DFT results

Mg3CdS4 (Pmn21), temperature: 300, grain: 20; r2SCAN meta-GGA; lattice contribution to the thermal conductivity at room temperature, maximized over direction (Boltzmann equation, r2SCAN functional) 9.31 W m⁻¹ K⁻¹; isotopically pure average lattice thermal conductivity at room temperature (r2SCAN, BTE) 8.92 W m⁻¹ K⁻¹; Γ_4ph/Γ_total of heat-carrying phonons at room temperature (r2SCAN, BTE) 9.2 %; phonon mean free path at which the normalized cumulative κL reaches 0.5 (BTE with r2SCAN, T = 300 K) 126.8 nm; κ_lat along the a axis at room temperature from the phonon Boltzmann equation in r2SCAN 9.09 W m⁻¹ K⁻¹; r2SCAN lattice thermal conductivity κL in the b direction at room temperature from the phonon Boltzmann equation 7.62 W m⁻¹ K⁻¹
Mg2CdTe3 (Cc); r2SCAN meta-GGA; lattice contribution to the thermal conductivity at room temperature, maximized over direction (Boltzmann equation, r2SCAN functional) 5.44 W m⁻¹ K⁻¹
ZnIn₂SeS₃ (#1), temperature: 300; r2SCAN meta-GGA; lattice contribution to the thermal conductivity at room temperature, maximized over direction (Boltzmann equation, r2SCAN functional) 7.85 W m⁻¹ K⁻¹; isotopically pure average lattice thermal conductivity at room temperature (r2SCAN, BTE) 6.82 W m⁻¹ K⁻¹; Γ_4ph/Γ_total of heat-carrying phonons at room temperature (r2SCAN, BTE) 9.1 %; phonon mean free path at which the normalized cumulative κL reaches 0.5 (BTE with r2SCAN, T = 300 K) 113.7 nm; κ_lat along the a axis at room temperature from the phonon Boltzmann equation in r2SCAN 6.11 W m⁻¹ K⁻¹; r2SCAN lattice thermal conductivity κL in the b direction at room temperature from the phonon Boltzmann equation 6.31 W m⁻¹ K⁻¹
BaY₂MgO₅ (#62), temperature: 300; r2SCAN meta-GGA; lattice contribution to the thermal conductivity at room temperature, maximized over direction (Boltzmann equation, r2SCAN functional) 4.82 W m⁻¹ K⁻¹; isotopically pure average lattice thermal conductivity at room temperature (r2SCAN, BTE) 4.28 W m⁻¹ K⁻¹; Γ_4ph/Γ_total of heat-carrying phonons at room temperature (r2SCAN, BTE) 5.4 %; phonon mean free path at which the normalized cumulative κL reaches 0.5 (BTE with r2SCAN, T = 300 K) 48.2 nm; κ_lat along the a axis at room temperature from the phonon Boltzmann equation in r2SCAN 4.05 W m⁻¹ K⁻¹; r2SCAN lattice thermal conductivity κL in the b direction at room temperature from the phonon Boltzmann equation 4.82 W m⁻¹ K⁻¹
gahnite (zinc aluminate); r2SCAN meta-GGA; lattice contribution to the thermal conductivity at room temperature, maximized over direction (Boltzmann equation, r2SCAN functional) 29.19 W m⁻¹ K⁻¹
BaCaZnP2 (Cmc21); r2SCAN+rVV10; lattice contribution to the thermal conductivity at room temperature, maximized over direction (Boltzmann equation, r2SCAN functional) 3.87 W m⁻¹ K⁻¹; κL/κL,bulk for 50 nm grains at room temperature (r2SCAN+vdW) 55.9 %
stannite-type CuZn₂GaS₄; r2SCAN meta-GGA; lattice contribution to the thermal conductivity at room temperature, maximized over direction (Boltzmann equation, r2SCAN functional) 16.61 W m⁻¹ K⁻¹
MgSnO3 (R3c); r2SCAN meta-GGA; lattice contribution to the thermal conductivity at room temperature, maximized over direction (Boltzmann equation, r2SCAN functional) 20.50 W m⁻¹ K⁻¹
ZnBe₃Se₄ (#121), temperature: 300; r2SCAN meta-GGA; lattice contribution to the thermal conductivity at room temperature, maximized over direction (Boltzmann equation, r2SCAN functional) 26.07 W m⁻¹ K⁻¹; isotopically pure average lattice thermal conductivity at room temperature (r2SCAN, BTE) 29.62 W m⁻¹ K⁻¹; r2SCAN four-phonon scattering fraction for heat-carrying modes at room temperature 5.96 %; phonon mean free path at which the normalized cumulative κL reaches 0.5 (BTE with r2SCAN, T = 300 K) 189.9 nm; κ_lat along the a axis at room temperature from the phonon Boltzmann equation in r2SCAN 26.07 W m⁻¹ K⁻¹; r2SCAN lattice thermal conductivity κL in the b direction at room temperature from the phonon Boltzmann equation 26.07 W m⁻¹ K⁻¹
Zn₂Sn₂AsP₃ (#5); r2SCAN meta-GGA; lattice contribution to the thermal conductivity at room temperature, maximized over direction (Boltzmann equation, r2SCAN functional) 27.05 W m⁻¹ K⁻¹; κL(isotopically pure)/κL(natural) − 1 (r2SCAN, 300 K) 5.9 %
MgZnS₂ (#115); r2SCAN meta-GGA; lattice contribution to the thermal conductivity at room temperature, maximized over direction (Boltzmann equation, r2SCAN functional) 18.96 W m⁻¹ K⁻¹; κL(isotopically pure)/κL(natural) − 1 (r2SCAN, 300 K) 5.3 %
CaSnI₄ (#12); r2SCAN+rVV10; lattice contribution to the thermal conductivity at room temperature, maximized over direction (Boltzmann equation, r2SCAN functional) 1.49 W m⁻¹ K⁻¹
defect chalcopyrite ZnGa2S4 (I-4); r2SCAN meta-GGA; lattice contribution to the thermal conductivity at room temperature, maximized over direction (Boltzmann equation, r2SCAN functional) 18.30 W m⁻¹ K⁻¹
Ca2ZrO4 (Pbam); r2SCAN meta-GGA; lattice contribution to the thermal conductivity at room temperature, maximized over direction (Boltzmann equation, r2SCAN functional) 13.33 W m⁻¹ K⁻¹
Cu₂AlBSe₄ (#82); r2SCAN+rVV10; lattice contribution to the thermal conductivity at room temperature, maximized over direction (Boltzmann equation, r2SCAN functional) 5.74 W m⁻¹ K⁻¹
Gd₃As₂Te (#12), temperature: 300; r2SCAN meta-GGA (remark: without scattering by electrons or spins; metallic, and in good metals electrons carry most of the heat; the lattice part leaves out scattering by electrons, so may be too high); lattice contribution to the thermal conductivity at room temperature, maximized over direction (Boltzmann equation, r2SCAN functional) 9.92 W m⁻¹ K⁻¹; isotopically pure average lattice thermal conductivity at room temperature (r2SCAN, BTE) 9.42 W m⁻¹ K⁻¹; κ_lat along the a axis at room temperature from the phonon Boltzmann equation in r2SCAN 9.67 W m⁻¹ K⁻¹; r2SCAN lattice thermal conductivity κL in the b direction at room temperature from the phonon Boltzmann equation 8.62 W m⁻¹ K⁻¹; lattice thermal conductivity along the c axis at room temperature (BTE, r2SCAN) 9.70 W m⁻¹ K⁻¹
MgAs₂O₆ (#162); r2SCAN meta-GGA; lattice contribution to the thermal conductivity at room temperature, maximized over direction (Boltzmann equation, r2SCAN functional) 24.81 W m⁻¹ K⁻¹; κL(isotopically pure)/κL(natural) − 1 (r2SCAN, 300 K) 0.93 %
Sr3Nb2O7 (Cmcm), temperature: 300, grain: 20; r2SCAN meta-GGA (remark: without scattering by electrons; metallic, and in good metals electrons carry most of the heat; the lattice part leaves out scattering by electrons, so may be too high); lattice contribution to the thermal conductivity at room temperature, maximized over direction (Boltzmann equation, r2SCAN functional) 2.63 W m⁻¹ K⁻¹; isotopically pure average lattice thermal conductivity at room temperature (r2SCAN, BTE) 2.20 W m⁻¹ K⁻¹; κ_lat along the a axis at room temperature from the phonon Boltzmann equation in r2SCAN 1.55 W m⁻¹ K⁻¹; r2SCAN lattice thermal conductivity κL in the b direction at room temperature from the phonon Boltzmann equation 2.41 W m⁻¹ K⁻¹; lattice thermal conductivity along the c axis at room temperature (BTE, r2SCAN) 2.63 W m⁻¹ K⁻¹
CaSmMgNbO6 (Pc); r2SCAN meta-GGA; lattice contribution to the thermal conductivity at room temperature, maximized over direction (Boltzmann equation, r2SCAN functional) 3.65 W m⁻¹ K⁻¹
Li4GeO4 (Cmcm); r2SCAN meta-GGA; lattice contribution to the thermal conductivity at room temperature, maximized over direction (Boltzmann equation, r2SCAN functional) 12.39 W m⁻¹ K⁻¹
CdAlSbTe (#25), temperature: 300, grain: 20; r2SCAN meta-GGA; lattice contribution to the thermal conductivity at room temperature, maximized over direction (Boltzmann equation, r2SCAN functional) 7.35 W m⁻¹ K⁻¹; isotopically pure average lattice thermal conductivity at room temperature (r2SCAN, BTE) 6.31 W m⁻¹ K⁻¹; Γ_4ph/Γ_total of heat-carrying phonons at room temperature (r2SCAN, BTE) 18.5 %; phonon mean free path at which the normalized cumulative κL reaches 0.5 (BTE with r2SCAN, T = 300 K) 96.5 nm; κ_lat along the a axis at room temperature from the phonon Boltzmann equation in r2SCAN 6.44 W m⁻¹ K⁻¹; r2SCAN lattice thermal conductivity κL in the b direction at room temperature from the phonon Boltzmann equation 7.35 W m⁻¹ K⁻¹
YTa₃O₉ (#11); r2SCAN meta-GGA; lattice contribution to the thermal conductivity at room temperature, maximized over direction (Boltzmann equation, r2SCAN functional) 8.20 W m⁻¹ K⁻¹
tetragonal zirconium oxysulfide; r2SCAN+rVV10; lattice contribution to the thermal conductivity at room temperature, maximized over direction (Boltzmann equation, r2SCAN functional) 20.90 W m⁻¹ K⁻¹
Li₂MgH₄ (#55); r2SCAN+rVV10; lattice contribution to the thermal conductivity at room temperature, maximized over direction (Boltzmann equation, r2SCAN functional) 9.48 W m⁻¹ K⁻¹
Cs₃NaS₂ (#72); r2SCAN+rVV10; lattice contribution to the thermal conductivity at room temperature, maximized over direction (Boltzmann equation, r2SCAN functional) 0.94 W m⁻¹ K⁻¹
Cs₂Cu₂TiTe₄ (#21); r2SCAN+rVV10; lattice contribution to the thermal conductivity at room temperature, maximized over direction (Boltzmann equation, r2SCAN functional) 1.56 W m⁻¹ K⁻¹
LaPdBi (F-43m); r2SCAN meta-GGA; lattice contribution to the thermal conductivity at room temperature, maximized over direction (Boltzmann equation, r2SCAN functional) 2.66 W m⁻¹ K⁻¹
HfSi2O6 (C2/c); r2SCAN meta-GGA; lattice contribution to the thermal conductivity at room temperature, maximized over direction (Boltzmann equation, r2SCAN functional) 13.75 W m⁻¹ K⁻¹
La₂RhBr₂ (#164), temperature: 300; r2SCAN+D4 (remark: without scattering by electrons; metallic, and in good metals electrons carry most of the heat; the lattice part leaves out scattering by electrons, so may be too high); lattice contribution to the thermal conductivity at room temperature, maximized over direction (Boltzmann equation, r2SCAN functional) 1.80 W m⁻¹ K⁻¹; isotopically pure average lattice thermal conductivity at room temperature (r2SCAN, BTE) 1.34 W m⁻¹ K⁻¹; κ_lat along the a axis at room temperature from the phonon Boltzmann equation in r2SCAN 1.80 W m⁻¹ K⁻¹; r2SCAN lattice thermal conductivity κL in the b direction at room temperature from the phonon Boltzmann equation 1.80 W m⁻¹ K⁻¹; lattice thermal conductivity along the c axis at room temperature (BTE, r2SCAN) 0.41 W m⁻¹ K⁻¹
M-type lutetium tantalate; r2SCAN meta-GGA; lattice contribution to the thermal conductivity at room temperature, maximized over direction (Boltzmann equation, r2SCAN functional) 6.80 W m⁻¹ K⁻¹
Cu₂InAlTe₄ (#82); r2SCAN meta-GGA; lattice contribution to the thermal conductivity at room temperature, maximized over direction (Boltzmann equation, r2SCAN functional) 7.63 W m⁻¹ K⁻¹
NaCaNdF₆ (#143); r2SCAN meta-GGA; lattice contribution to the thermal conductivity at room temperature, maximized over direction (Boltzmann equation, r2SCAN functional) 3.96 W m⁻¹ K⁻¹